Calculations on the recoil ejection of Hf from the surface of reconstructed bare monoclinic HfO2(001) with 2.8 nm⁻² of O sites then each taken by 2 F (Hf kicked along the outward surface normal, bonded by 4 Hf-O and 2 Hf-F bonds, 1.21 Å beneath the topmost atom, 1.06 nm² supercell, T = 0 K) with RPBE on r²SCAN geometries (remark: not checked against measurements) yield an energy to remove a neutral Hf atom to infinity without relaxation of 23.10 eV.

With B3LYP-D4/C-PCM, we obtain for the first transition state in the aqueous cleavage of the Ti-N bond of Ti(OOH)(OH)2-NHTi(OH)3 (a cluster model of titanium nitride in peroxide) by F⁻ (3 further explicit waters, etchant at 1 mol/L, a path on which the metal first binds the new group; at this point: Ti-F forms) an imaginary frequency magnitude of 76 cm⁻¹, a bond-forming Ti–F distance of 2.293 Å and an angle between the forming bond and the leaving-group bond of 102 degrees.

Calculations on a 5-atom Mn cluster on bare RuAl(110) (lowest heaped or upright form) with GGA-PBEsol yield a shortest Mn-Mn distance in the cluster of 2.13 Å, a distance to the nearest surface Ru atom of 2.40 Å, a Σq_Bader over the cluster atoms of 0.48 e, a net spin magnetisation of the cluster by Hirshfeld partitioning of 13.5 μ_B and a cluster–support adhesion energy, E_adh (gas-phase cluster fixed in the adsorbed geometry as reference, positive for binding) of 11.81 eV.

Calculations on gaseous Te(OH)(OtBu)⁻ (doublet, anion of: (tert-butoxo)(hydroxo)tellurium) with ωB97X-D3(BJ) yield a zero-point energy EZP of 3.727 eV.

With r²SCAN, we obtain for an In atom (bonded to 5 O; to 4 O without the defect; 3.32 Å from the defect) at interstitial H (charge -1; as a hydroxyl; nearest metals Ga at 2.3 Å, In at 2.6 Å, In at 2.8 Å, Ga at 3.0 Å and In at 3.3 Å) in a-In-Ga-O (cation ratio In:Ga = 3:1) (remark: not checked against measurements; a learned potential made the glass; the structure isn't a minimum in HSE06; it may ionize in a larger cell; metals trap two of the electrons, and in HSE06 such forms are almost never as stable as charge +1; includes a lasting rearrangement of the glass; without the cell's charged background, about 0.2 eV higher per unit of positive charge; with the core hole its sign may differ) a ΔEB(In 1s, initial state) with respect to the pristine-film In average of 0.24 eV and an initial-state contribution to the In 1s binding energy shift, referenced to the same atom with no defect present of -0.01 eV.

With PBEsol ΔSCF on r²SCAN+rVV10 geometries, we obtain for a C atom (in a molecule with no bond to the surface; bonded to H, 2 C and Ru; C-C 1.43 to 1.52 Å, C-Ru 2.18 Å; one of 4 alike) of intact adsorbed (benzene)(1,3-cyclohexadiene)ruthenium on amorphous SiO2 with 4.1 OH per nm² (coverage 0.69 per nm²) (remark: not checked against measurements; one small patch, and a learned potential made the glass; the surface is metastable, as it has a lower form) a core-level C 1s binding-energy shift (relative to C bonded to H, 2 C and Ru in gaseous Ru(C6H6)(chd), a mean over 4 such atoms) of -0.14 eV.

With LDA on r²SCAN+rVV10 geometries, we obtain for a free-standing (10-10) film of 4 cation layers cut from hexagonal (P-3m1) La2O3 (indexed on a 3.9 × 3.9 × 6.1 Å cell, 2×1 cell, with 5 H2O taken up on each face per 48 Å² cell) (remark: not checked against measurements; sensitive to the arrangement of H) a magnitude of the vacuum potential step across the slab of 0.00 eV.

With RPBE//r²SCAN+rVV10, we obtain for the removal of one surface atom as AuH(g) on H-covered Au(100) at a coverage of 0.7 H atoms/nm², starting from the clean surface (1.34 nm² surface cell) (remark: not checked against measurements; an upper bound) an energy cost of removal at the easiest site found, with any ligands abstracted from the surface of 1.76 eV.

Calculations on an interstitial nickel atom in C-type yttria with DD-RSH-CAM (remark: a lower state may be missing; less sure for a partly filled d or f shell; a charge may not be stable; the carriers may be the host's own; the host's gap may be too wide; this method missed its lab check) yield a charge-state transition level (4+/3+) referenced to the VBM of 0.64 eV, a charge-state transition level (4+/3+) under the CBM of 6.44 eV, a charge-state transition level (3+/2+) referenced to the VBM of 0.80 eV, a charge-state transition level (3+/2+) under the CBM of 6.28 eV, a charge-state transition level (0/-) referenced to the VBM of 6.06 eV and a charge-state transition level (0/-) under the CBM of 1.03 eV.

Calculations on a defect pair of zinc on the gallium site and a vacancy on the nitrogen sublattice in wurtzite gallium(III) nitride (charge +1, spin 1/2, about Cs symmetry, nucleus: Zn with 3 N at 1.95 to 1.96 Å, part of the defect, 3.5 Å from the atom with the most spin) with HSE (remark: this charge is never the stable one; the isotropic part lacks core polarization) yield a principal component of A(⁶⁷Zn) with the smallest absolute value of 2.89 MHz, a ⁶⁷Zn principal hyperfine coupling constant (intermediate in magnitude) of -6.89 MHz and a principal component of A(⁶⁷Zn) with the largest absolute value of -7.18 MHz.

With optB88-vdW//rev-vdW-DF2, we obtain for the elementary step cyclo[C(CHC)CH(O)CHCHCH]* + O* -> cyclo[C(CHC)CH(O)CHCCH]* + OH* on the Rh(100) surface (remark: the same calculation in rev-vdW-DF2 missed its lab check) a barrier height from the separately adsorbed reactants of 1.45 eV.

With RPBE//rev-vdW-DF2, we obtain for MoH2Cp2 adsorbed on Mo(110) precovered with 6.8 O per nm² (surface cell area 1.75 nm²) (remark: the same calculation in rev-vdW-DF2 missed its lab check on clean surfaces; an adsorbate's ring lies on the surface, and has nearly left its metal; an adsorbed state may be short-lived; it may split as it lands) a change in adsorption energy relative to the clean surface (positive = weaker binding) of 0.88 eV.

With r²SCAN+rVV10, we obtain for an N atom (bonded to 2 H and C, and to Ru of the surface) of intact adsorbed MeNH2 on Ru(0001), with a quarter layer of O in hcp hollows (2×2) (coverage 0.99 per nm²) a N-H bond distance of 1.02 Å, a N-C bond distance of 1.48 Å, an adsorbate–substrate bond distance d(N–Ru) of 2.21 Å and a vertical position with respect to the top non-H surface atom prior to adsorption of 1.0 Å.

Calculations on the reaction Ti(C6H6)2* → Ti(cyclo[CCHCHCHCHCH])(C6H6)* + H* on Si-terminated C54-TiSi2(111) precovered with 3.9 N(CH3)2 per nm² (surface cell area 1.82 nm²) with RPBE//rev-vdW-DF2 (remark: the surface itself rearranges; the layer rearranges into a higher form than its reference, and a lower one may exist; the search may have missed a lower arrangement of the layer; it binds differently on the clean surface) yield a change in transition-state energy from the clean surface, with both energies relative to the gas of 2.90 eV.

Calculations on an O atom (bonded to 4 Zn; 3.88 Å from the defect) at interstitial H (charge +1; as a hydroxyl; nearest metals Zn at 2.3 Å, Zn at 2.3 Å, Zn at 2.6 Å, Zn at 2.6 Å and Zn at 2.7 Å) in a-In-Zn-O (cation ratio In:Zn = 1:5) with r²SCAN (remark: not checked against measurements; a learned potential made the glass; without the cell's charged background, about 0.2 eV higher per unit of positive charge; with the core hole its sign may differ) yield a ΔEB(O 1s, initial state) with respect to the pristine-film O average of 0.08 eV and an initial-state contribution to the O 1s binding energy shift, referenced to the same atom with no defect present of 0.09 eV.

Calculations on an ordered monolayer of the thiol C10H5F17S (R-SH → RS* + H*, R = 1H,1H,2H,2H-perfluorodecyl, H* on a surface anion) on bare rutile SnO2(110) (2-molecule cell, 3.11 molecules/nm²) with rev-vdW-DF2 (remark: sensitive to the slab's thickness) yield a number of gauche defects in the chains of 0 per cell, an average number of molecule–surface bonds of 1 per molecule and an average S(molecule)–Sn(surface) bond distance of 2.51 Å.

Calculations on the elementary step H2O2_ad → 2 OH_ad on Ir(111) with a Cl precoverage of 7.8 × 10¹⁴ atoms/cm² (surface cell area 1.03 nm²) with RPBE//rev-vdW-DF2 (remark: the layer rearranges into a higher form than its reference, and a lower one may exist; the saddle has no imaginary mode on a rigid slab; the search may have missed a lower arrangement of the layer; the saddle is mainly another motion than the bond's breaking; the reactant is unbound in this method, so this means little) yield a forward activation barrier from the adsorbed reactant of 0.25 eV.

With r²SCAN on HSE06 geometries, we obtain for magnesium on the germanium site in α-quartz germania (#152) (charge +1, spin 3/2, about C2 symmetry, nucleus: O with 1 Ge at 1.75 Å and 1 Mg at 1.90 Å, 3.06 Å from the atom with the most spin, mean of 2 alike) (remark: a lower, rearranged state exists; the ground state is unsure) a CQ(¹⁷O) of 7.35 MHz and an integrated spin magnetization in the atom's Voronoi volume of 0.485 electrons.

Calculations on a Ga atom (with a share of the trapped electrons; neighbours O at 1.86, 1.87 and 1.93 Å; nearest metal Ga at 2.47 Å; 1.64 Å from the defect) at an O vacancy holding one H (charge -1; as H on metal; the missing O was bonded to 1 In, 2 Ga and 1 Zn; nearest metals Ga at 1.6 Å, Ga at 1.8 Å, Zn at 2.5 Å, In at 2.8 Å and Ga at 3.3 Å) in amorphous indium gallium zinc oxide with an atomic ratio of In:Ga:Zn = 2:3:1 with r²SCAN (remark: a learned potential made the glass; metals trap two of the electrons, and in HSE06 such forms are almost never as stable as charge +1) yield an increase in s-electron count within the atomic sphere relative to the same atom without the defect of 0.06.

Calculations on the reaction Al* + 3 F* + 3 H2O(g) → Al vacancy + Al(OH)3(g) + 3 HF(g) at a top Al atom (originally bonded to 3 F and 3 O) on fluorine-passivated α-Al2O3(0001) with 10.2 fluorine atoms per nm² (reconstructed surface, 1.37 nm² cell) with rev-vdW-DF2//r²SCAN+rVV10 (remark: r2SCAN+rVV10 missed its lab check on which materials etch; the surface has many rebuilt forms, and lower ones may exist) yield an overall ΔE per removed atom of 5.49 eV.

Calculations on an O atom (of a hydroxyl; neighbours Ga at 1.89 Å (which has 5 O), Ga at 2.05 Å (5 O); H at 1.001 Å; 1.0 Å from the defect) at interstitial H (charge +1; as a hydroxyl; nearest metals Ga at 2.4 Å, Ga at 2.4 Å, Zn at 2.6 Å, Zn at 2.7 Å and In at 2.8 Å) in amorphous indium gallium zinc oxide with an atomic ratio of In:Ga:Zn = 1:2:1 with r²SCAN with a full core hole (remark: such values missed their lab check; a learned potential made the glass) yield a chemical shift of the O K absorption edge onset vs. the same atom with the defect absent of 1.90 eV and a change in oxygen K-edge X-ray absorption centroid energy from that of the same atom without the defect of 1.09 eV.

With r²SCAN+rVV10//rev-vdW-DF2, we obtain for solid Fe(C9H10BN6)2 (C9H10BN6 has SMILES c1cnn([BH-](n2cccn2)n2cccn2)c1) (molecular crystal, space group P42/ncm, Z = 4 in the primitive cell) (remark: the same calculation in rev-vdW-DF2 missed its lab check on differences between like compounds) a ΔE_sub (static, no vibrations) of 151.9 kJ/mol and a ΔH_subl at T = 298 K of 148.0 kJ/mol.

With G0W0@ωB97X-D3(BJ)//ωB97X-D3(BJ), we obtain for gaseous TiF4(OMe2) (name: (dimethyl ether)tetrafluorotitanium) (remark: not checked against measurements) an EB of occupied level 1 (numbered from the HOMO, degenerate levels grouped) of 11.9 eV, an EB of occupied level 2 (numbered from the HOMO, degenerate levels grouped) of 13.7 eV, an EB of occupied level 3 (numbered from the HOMO, degenerate levels grouped) of 14.2 eV, an EB of occupied level 4 (numbered from the HOMO, degenerate levels grouped) of 14.3 eV, an EB of occupied level 5 (numbered from the HOMO, degenerate levels grouped) of 14.7 eV and an EB of occupied level 6 (numbered from the HOMO, degenerate levels grouped) of 15.0 eV.

Calculations on NH adsorbed on Al-terminated D023-ZrAl3(110) with r²SCAN+rVV10//rev-vdW-DF2 (remark: the same calculation in rev-vdW-DF2 missed its lab check) yield a formation energy with NH3(g) and H2(g) as reference states of -1.08 eV.